Computed values

compound & space group & case & method & remark & result \\
\hline
wurtzite GaN alloyed with Sc at 16.7% of the cation sites & - & (0001)-oriented film at -1% biaxial strain, single Ga40Sc8N48 special quasirandom structure, lowest unconstrained polarization-switching path found for 48 formula units & r2SCAN & not checked against measurements & ΔEsw (switching barrier) 103.6 meV per formula unit \\
the aqueous cleavage of the Si-Si bond of Si(SiH3)2(OH)-SiH3 (a cluster model of silicon) by F⁻ & - & 4 further explicit waters, etchant at 1 mol/L, an alternative to the lowest path found, associative path & r2SCAN-D4/SMD//B3LYP-D4 & this method missed its lab check & activation free energy at 25 °C (largest rise from the reactants or any earlier minimum) 63.4 kJ/mol \\
the reaction Al(C2H5)3* → Al(C2H5)2* + C2H5* on Al-terminated RuAl(100) precovered with 4.7 C2H5 per nm² & - & 1.07 nm² cell & RPBE//rev-vdW-DF2 & the barrier may be too high, as the path starts above the reactants' lowest state; the layer rearranges into a higher form than its reference, and a lower one may exist; it binds differently on the clean surface & transition-state destabilization relative to the clean surface, both energies referenced to the gas (positive = less stable) 3.08 eV \\
SiGe (F-43m) at a substitutional Sb doping level of 2.2×10²⁰ cm⁻³ (Si-site dopant fraction x = 0.926%) & - & long-range-ordered alloy, regularly spaced neutral dopants, constrained to the pristine r2SCAN cell, no SO coupling & r2SCAN & not checked against measurements & impurity potential seen by electrons 0.00 eV from EC at a crystal momentum transfer of 0.38 Å⁻¹ (rms matrix element × V_cell) 12 eV Å³ \\
isolated Sb⁰–La⁰ atom pair & - & for the lowest state found, signed by the polarity of the lanthanum end & scalar-relativistic r2SCAN & - & μ at 1.4 Å separation 5.16 D; μ at 1.5 Å separation 3.89 D; μ at 1.6 Å separation 1.89 D; μ at 1.8 Å separation 3.08 D; μ at 2 Å separation 2.16 D; μ at 2.2 Å separation 5.44 D \\
bare monoclinic HfO2(-111) & - & surface Hf atom (bonded to 6 O, and to O of the adsorbate; 1.3 Å below the adsorbate-free surface's top heavy atom) beside intact adsorbed EtOH, coverage 0.76 per nm² & r2SCAN+rVV10 & - & shortest Hf-O bond distance 2.09 Å; longest Hf-O bond distance 2.20 Å; bond length between surface Hf and adsorbate O 2.21 Å \\
BH2* on F-precovered Ir(111), 13.6 F nm⁻² & - & lateral cell area: 1.03 nm² & rev-vdW-DF2 & - & d_min(B–Ir), adsorbate B to surface Ir 2.12 Å; d_min(H–Ir), adsorbate H to surface Ir 1.66 Å; largest B-H bond length inside the adsorbate 1.52 Å \\
polar Pca2₁ phase of Hf0.5Zr0.5O2 with 25 cat.% Ti & - & cell relaxed to zero stress, single Hf12Zr12Ti8O64 SQS, all units switched together through Pbcm, oxygen penetrating the cation planes & LDA & the same calculation in r2SCAN+rVV10 missed its lab check; real films switch at far lower fields & intrinsic coercive field from max. dE/dP along the path, forward switching 13.9 MV/cm; intrinsic switching field from the maximum slope of the energy path, backward 13.7 MV/cm \\
alpha-quartz silica & - & H_i-B_Si pair, charge -1, spin 1/2, about C1 symmetry, nucleus: B with 4 O at 1.46 to 1.47 Å, part of the defect, 2.69 Å from the atom with the most spin & HSE06 & this charge is never the stable one; in a test radical the isotropic part was over 25% off the all-electron value & principal ¹¹B hyperfine coupling constant of smallest magnitude -1.47 MHz; principal ¹¹B hyperfine coupling constant with the second-largest absolute value 1.47 MHz; largest-magnitude principal value of the ¹¹B hyperfine tensor -2.22 MHz; core polarisation term of the ¹¹B isotropic HFCC 0.02 MHz \\
the reaction Mo(NH)I3* → Mo(NH)I2* + I* on Mo/N-terminated β-Mo2N(001) & - & - & optB88-vdW//rev-vdW-DF2 & the same calculation in rev-vdW-DF2 missed its lab check; the program warned about an electronic state & reaction barrier measured from the adsorbed reactant 0.01 eV \\
W & Pm-3n & F trapped at a vacancy, the lowest of the inequivalent W sites, vacancies in equilibrium, under 1 bar of F2, if no compound forms & r2SCAN+rVV10 on rescaled r2SCAN geometries & not checked against measurements & log10 of the fluorine solubility (atoms per host atom) at 100 °C -36.9; log10 of the fluorine solubility (atoms per host atom) at 400 °C -22.0; log10 of the fluorine solubility (atoms per host atom) at 800 °C -15.0 \\
gas-phase ion-pair formation e⁻ + NEt2 → CH3CH2NCH2⁺ + CH3⁻ + e⁻ & - & parent molecule: diethylaminyl radical & r2SCAN-D4//ωB97X-D3(BJ) & not checked against measurements & thermochemical onset at 0 K 9.76 eV \\
clean Mo(110) surface & - & C atom (bonded to 3 C and Ru; one of 2 alike) of intact adsorbed Ru(EtCp)2, surface coverage 0.89 nm⁻² & RPBE ΔSCF on r2SCAN+rVV10 geometries & its lab check passed, but had no case like this; partly dissociated, with a bond stretched by over 18% & C 1s core-electron binding energy (CEBE) from EF on a scale anchored to one measured line 284.42 eV \\
non-crystalline In-Zn oxide of metal composition In:Zn = 1:1 & - & O atom (bonded to 2 In and 1 Zn; 3.55 Å from the defect) at an O vacancy holding one H (charge +1; as H on metal; the missing O was bonded to 3 In and 1 Zn; nearest metals Zn at 2.0 Å, In at 2.2 Å, In at 2.2 Å, In at 2.7 Å and Zn at 3.3 Å) & r2SCAN & such values missed their lab check; a learned potential made the glass; the sign means little, as η is near 1 & ¹⁷O NMR quadrupolar coupling parameter C_Q 3.65 MHz; quadrupolar asymmetry parameter ηQ 0.98 \\
the gas-phase reaction Ca(allyl)2 → Ca(allyl) + allyl & - & - & ωB97M-V//PBE0-D3(BJ) in PySCF & not checked against measurements & DH_298 (bond dissociation enthalpy) 258.2 kJ/mol \\
bare a-InGaZnO4 surface & - & surface O atom (bonded to Ga and Zn, and to Al of the adsorbate; 1.1 Å below the adsorbate-free surface's top heavy atom) beside reacted AlEt3 (split into C4H10Al (on O) and C2H5 (on Ga)), surface coverage 0.86 nm⁻² & r2SCAN on r2SCAN+rVV10 geometries & one small patch, and a learned potential made the glass; other products may be lower & Bader charge on O in the ground state -1.43 e; Q_Bader of O (final state, incl. core-hole charge) -0.84 e \\
single tin atom on the (0001) face of ruthenium & - & before reaction with the surface & r2SCAN+rVV10 & this method missed its lab check & adatom binding energy Eb, free-atom reference (positive = bound) 4.70 eV \\
the aqueous cleavage of the Si-Si bond of Si(SiH3)F2-SiH3 (a cluster model of silicon) by water (helped by HF) & - & 3 further explicit waters, etchant at 1 mol/L, associative path & ωB97M-V/SMD//B3LYP-D4 & this method missed its lab check; the change with temperature is unreliable & activation free energy at 80 °C (largest rise from the reactants or any earlier minimum) 106.3 kJ/mol; log₁₀(k_TST/s⁻¹) per bond (80 °C, [etchant] = 1 M) -2.9 \\
tetragonal (P42/nmc) ZrO2 with Y on 6.25% of the cation sites, compensating vacancies on 1.56% of the O sites and uncompensated vacancies on 3.12% of the O sites & - & stress-free, one quasi-random Zr30Y2O61 cell & r2SCAN+rVV10 & this method missed its lab check & mean static dielectric constant at fixed strain 39.7; lowest eigenvalue of the clamped static dielectric tensor 22.0; intermediate principal low-frequency dielectric constant at constant strain, ionic plus electronic 44.5; maximum principal value of the clamped static dielectric tensor (constant strain) 52.8 \\
interstitial hydrogen in amorphous indium gallium zinc oxide (In:Ga:Zn = 3:1:2) & - & Δμ = 0 relative to ½H2, EF = CBM, sample 7 with 168 atoms & DD-PBE0 & a learned potential made the glass; not checked against measurements & site-minimum formation energy, charge +1 -0.99 eV; formation energy of the charge -1 defect at its most stable site, with only hydrides counted in the -1 state 0.13 eV \\
bare TiN(100) surface & - & reaction pyridine → C5H4N* + H* (by C-H scission, with the H going to the surface's N), slab cell with a surface area of 1.16 nm² & optB88-vdW//r2SCAN+rVV10 & not checked against measurements; its electronic state is in doubt & ΔEr for forming the adsorbed products from the non-interacting reactants -0.06 eV \\
borophosphosilicate glass (Si28B6P4O75, B:P:Si = 3:2:14) & - & reaction Si-O + NH3 → Si-NH2 + H-O of one molecule with one Si-O bond, one 1.65 Å bond screened for low product energy, nearest neighbours 4 O for the attacked Si and 1 P plus 1 Si for the leaving O, whose bond angle is 137° & r2SCAN+rVV10 & the glass is a bond-switching model; rough, as the saddle's unstable mode wasn't resolved & ZPE correction to the barrier measured from the separated reactants (free gas and empty glass) 0.12 eV \\
zirconium monosilicide & Cmcm, No. 63 & randomly placed Zr atoms on Si sites, 6.2 defects per 100 lattice sites, i.e. 12% of the Si sublattice, static lattice, directionally averaged & LDA + Kubo-Greenwood on PBEsol geometries & not checked against measurements & residual electrical resistivity 166 uOhm cm; residual electrical resistivity normalized by defect concentration 27 μΩ cm per % of sites \\
ZnEt2 adsorbed on bare θ-TaN(0001), ending in Ta & - & molecular adsorbate, areal density 1.12 nm⁻² & r2SCAN+rVV10 & the surface is metastable, as it has a lower form; at best metastable, as a reacted form is lower in r2SCAN+rVV10 & E_def,surf 0.12 eV; adsorbate strain energy (distortion/interaction analysis) 1.87 eV; interaction term of the adsorption energy, with adsorbate and surface in their deformed geometries -4.38 eV; nonlocal dispersion contribution to the adsorption energy -0.57 eV \\
4H-SiC & P63mc & interstitial C, 4H polytype, charge +1, spin 1/2, about C1 symmetry & PBEsol on HSE06 geometries & - & combined contribution of all carbon atoms to the net spin magnetisation 0.80 electrons; combined contribution of all silicon atoms to the net spin magnetisation 0.20 electrons \\
CH4* → CH3* + H* step on the Si-terminated IrSi(011) slab (axes b < a < c) & - & - & harmonic transition-state theory on rev-vdW-DF2 & this method missed its lab check on barriers & log10 of the forward rate coefficient in s⁻¹ at 200 °C 0.2; log10 of the forward rate coefficient in s⁻¹ at 300 °C 1.9; log10 of the forward rate coefficient in s⁻¹ at 400 °C 3.1; log10(k_rev/s⁻¹) at 300 °C, per site at unit coverages -0.2; log10 of the reaction probability per gas-surface collision at 300 °C -9.4 \\
monoclinic arsenic telluride & - & Si_As, 4i lattice site bonded to 6 Te, mean bond length 2.87 Å, formation energies referenced to the elements in their standard phases & HSE06 & not checked against measurements & defect formation energy E^f for a mid-gap Fermi level 0.26 eV; defect charge state q (EF at midgap) 1 e; formation energy at the VBM for charge state +1 -0.12 eV; formation energy at the VBM for charge state 0 0.31 eV; formation energy at the VBM for charge state -1 0.79 eV \\
single Ir atom adsorbed on the Cu(100) surface at a biaxial tensile strain of 1.5% & - & - & r2SCAN+rVV10 & not checked against measurements & lowest-barrier direction's hop activation energy 1.166 eV; exchange diffusion barrier with a surface atom 0.525 eV \\
intermediate minimum on the reaction profile for Ga–As scission by OH⁻ in the water-solvated GaAs model cluster Ga(OH)2(H2O)-AsH2 & - & 3 further explicit waters, etchant at 1 mol/L, hydrolysis; at this point: with the bond broken and no new group other than water on the metal & B3LYP-D4/C-PCM & - & distance between the central Ga and the leaving As 4.159 Å \\
N vacancy near the interface of Si3N4 deposited on the polar faces of GaN & - & 3.3 Å into the GaN from interface 2, the N face, (000-1), of GaN against Si3N4, total charge +2, reaction: H in the N vacancy → the vacancy + H on a nearby anion & r2SCAN & one path at one site in one model; a higher saddle may be missing; more than one step, with one saddle converged; not checked against measurements & Ea (forward) 1.65 eV; Ea,rev 2.23 eV \\
α-alumina & - & C_Al, charge 0, spin 1/2, about C3 symmetry, nucleus: O with 3 Al at 1.76 to 1.86 Å, 2.63 Å from the atom with the most spin, mean of 3 alike & r2SCAN on HSE06 geometries & in a test radical the isotropic part was over 25% off the all-electron value & ¹⁷O isotropic hyperfine coupling constant -6.32 MHz; b(¹⁷O) in A∥ = a + 2b -2.51 MHz \\
the gas-phase oxidative addition IrCl3 + NH3 → IrH(NH2)Cl3 & - & - & ωB97X-D3(BJ) & spin-contaminated & S(TS) − S(separated reactants) at 298 K and 1 bar on the singlet spin surface -168.0 J/(mol K); ZPE(TS) − ΣZPE(isolated reactants) for the singlet path -2.8 kJ/mol \\